Task: estimate the ωB97X-D3(BJ) result for gaseous Se(OMe)⁺ (triplet, cation of: methoxoselenium).
Answer: Se partial atomic charge (Hirshfeld) 0.74 e, Hirshfeld partial charge on the methoxido ligand 0.26 e, Hirshfeld spin on Se 1.58 and Hirshfeld ρ_spin(OCH₃) 0.42

Q: What does r²SCAN+rVV10 give for Sc-substituted SrHfO3 perovskite (2 Sc replacing Hf, 1 O vacancy, 8-f.u. cell) (lowest arrangement found, stress-free, space group Pm) (remark: not checked against measurements)?
A: The effective coordination number of Hf is 6, the maximum Hf displacement from the ideal position is 0.04 Å, the average Sc bond length is 2.030 Å, the d_min of Sc bonds is 1.928 Å, the effective coordination number of Sc is 4.9 and the maximum Sc displacement from the ideal position is 0.15 Å.